| Compound | System | Method | Remark | Mean bond length ⟨r⟩ of the stretching bonds [Å] |
|---|---|---|---|---|
| α-cristobalite SiO2(101) with a single-silanol density of 4.9 nm⁻² | band of the O-H stretch of hydrogen-bonded OH bonded to Si (one mode per cell) at the reacting site after the step In-O-H* + HfCl4 → In-O-HfCl3* + HCl (earlier: InMe3 binds at O-H and loses Me as CH4, then H2O replaces the grafted group's Me with OH, releasing CH4 (twice)), A_cell = 1.6 nm² | GGA-PBEsol | another conformer than in r2SCAN+rVV10; the product may have lower forms | 1.015 |